{"compound": "BiSeO", "space_group": "#139", "system": "at 4 GPa", "method": "MACE-MPA-0 (machine-learned potential)", "volume per atom [Å3/atom]": 20.2}
{"compound": "CsRbIBr", "space_group": "#44", "method": "DD-PBE0", "calculated VBM–CBM gap [eV]": 6.37}
{"compound": "InGaS2", "space_group": "R3m", "system": "+1% uniaxial strain along [0001], other dimensions held", "method": "rVV10", "calculated VBM–CBM gap [eV]": 0.64}
{"compound": "Ti2RhPtZn2 intermetallic", "space_group": "#187", "method": "rev-vdW-DF2", "E_f [eV per atom]": -0.58}
{"compound": "HfTa2NbC4", "space_group": "Pmmm", "method": "HISS", "density of states N(E) averaged over approximately E_F ± 0.2 eV [states/eV per atom]": 0.247}
{"compound": "ε-TiO", "system": "-2.4% biaxial strain in the (10-10) plane", "method": "AM05+U", "density of states N(E) averaged over approximately E_F ± 0.2 eV [states/eV per atom]": 0.112, "strain energy E_s [meV atom⁻¹]": 17.96, "mean in-plane stress σ_∥ (positive = tensile) [GPa]": -11.16}
{"compound": "Nb3TeSe8", "space_group": "#12", "method": "rVV10", "volume per atom [Å3/atom]": 24.3}
{"compound": "Cd2HgZn3S6 (cadmium mercury zinc sulfide)", "space_group": "#156", "method": "PET-MAD-S 1.6+D3(BJ) (machine-learned potential)", "volume per atom [Å3/atom]": 22.1}
{"compound": "In4NPAs2", "space_group": "#160", "system": "-1% uniaxial strain along [1-100]", "method": "r²SCAN", "lowest optical phonon frequency at Γ (imaginary shown as negative) [cm⁻¹]": 34.97}
{"compound": "KAgSbCl6", "space_group": "#5", "system": "on the lattice of KAgBiCl6", "method": "r²SCAN", "remark": "without LO-TO splitting", "highest Γ-point phonon frequency [cm⁻¹]": 262}
{"compound": "SrScGa intermetallic", "space_group": "#129", "method": "GGA-PBEsol", "c33 [GPa]": 61.14, "c44 [GPa]": 18.97, "VRH Poisson's ratio": 0.272, "polycrystalline longitudinal sound velocity [km s⁻¹]": 4.122, "v_t (polycrystal) [km s⁻¹]": 2.307, "Debye temperature from elastic wave velocities [K]": 252.8}
{"compound": "Sr6SnGeO2", "space_group": "Fm-3m", "method": "HSE", "remark": "doubtful: the gap is so narrow that the bands may be inverted", "effective mass of electrons [m₀]": 0.04}
{"compound": "SrMg2P2 (strontium magnesium phosphide)", "space_group": "#164", "method": "DFT-LDA", "calculated VBM–CBM gap [eV]": 1.26}
{"compound": "C15 NbCo2", "space_group": "#227", "method": "HSE", "lowest optical phonon frequency at Γ (imaginary shown as negative) [cm⁻¹]": -98.83}
{"compound": "Mg2CdZnO4 (magnesium cadmium zinc oxide)", "space_group": "#115", "system": "-1% uniaxial strain along [001]", "method": "optPBE-vdW", "volume per atom [Å3/atom]": 13.3}
{"compound": "Cd2ZnO3", "space_group": "Cc", "method": "r²SCAN", "cell length a [angstrom]": 5.963, "b-axis length [angstrom]": 10.46, "c lattice constant [angstrom]": 5.913, "theoretical density [g/cm^3]": 6.412, "mean nearest-neighbor separation [angstrom]": 2.043, "conventional-cell β [°]": 108.3}
{"compound": "Ga4Al2N5Sb", "space_group": "#156", "method": "r²SCAN", "volume per atom [Å3/atom]": 13.8}
{"compound": "BaCu2Si (barium copper silicide)", "space_group": "#194", "method": "OFR2", "E_f [eV per atom]": -0.29}
{"compound": "Mg2BrI3", "space_group": "#6", "system": "-1.5% uniaxial strain along [010]", "method": "r2SCAN+rVV10", "calculated VBM–CBM gap [eV]": 4.03}
{"compound": "Sr2AgHg", "space_group": "Amm2", "method": "MN15-L", "density of states N(E) averaged over approximately E_F ± 0.2 eV [states/eV per atom]": 0.723, "average band velocity magnitude at E_F [10⁵ m/s]": 3.951}
{"compound": "Li4HF3", "space_group": "#221", "method": "r2SCAN+D4", "static dielectric constant ε_0": 9.0}
{"compound": "InGa2Al2Sb5 (indium gallium aluminum antimonide)", "space_group": "#8", "method": "GGA-PBEsol", "polycrystalline longitudinal sound velocity [km s⁻¹]": 4.149, "v_t (polycrystal) [km s⁻¹]": 2.341, "Debye temperature from elastic wave velocities [K]": 249.7}
{"compound": "SnGe4Si", "space_group": "#8", "method": "r²SCAN", "cell length a [angstrom]": 13.55, "b-axis length [angstrom]": 4.081, "c lattice constant [angstrom]": 5.793, "theoretical density [g/cm^3]": 5.010, "mean nearest-neighbor separation [angstrom]": 2.463, "mean bond length at the Ge site for 4-fold coordination [angstrom]": 2.488}
{"compound": "MgZn5O6 (magnesium zinc oxide)", "space_group": "#164", "system": "at 6 GPa", "method": "HSE", "calculated E_g^dir [eV]": 3.307}
{"compound": "AuIn2AsTe2", "space_group": "#119", "method": "r2SCAN+D4", "E_f [eV per atom]": -0.30}
{"compound": "Cd2SnSiP4", "space_group": "#82", "system": "on the lattice of Hg2SnSiP4", "method": "DFT-LDA", "calculated E_g^dir [eV]": 0.989}
{"compound": "Cu3TaS3Te", "space_group": "#160", "system": "+3.38% shear strain between [0001] and [1-100]", "method": "HSE", "remark": "without LO-TO splitting", "highest Γ-point phonon frequency [cm⁻¹]": 427}
{"compound": "SbAlF6", "space_group": "#148", "method": "r²SCAN", "lowest optical phonon frequency at Γ (imaginary shown as negative) [cm⁻¹]": 120.6}
{"compound": "SnHf2SiO8", "space_group": "#12", "method": "HSE", "calculated E_g^dir [eV]": 3.721}
{"compound": "Cd5ZnS5Te", "space_group": "Cm", "method": "GGA-PBEsol", "lowest optical phonon frequency at Γ (imaginary shown as negative) [cm⁻¹]": -48.49}
{"compound": "Sc3NiGa3Ge2 (scandium nickel gallium germanide)", "space_group": "#189", "method": "r²SCAN", "intrinsic resistivity at 300 K [micro-ohm cm]": 42.6}
{"compound": "hexagonal GaS", "system": "+3% uniaxial strain along [11-20]", "method": "r2SCAN+D3(BJ)", "lowest optical phonon frequency at Γ (imaginary shown as negative) [cm⁻¹]": 20.41}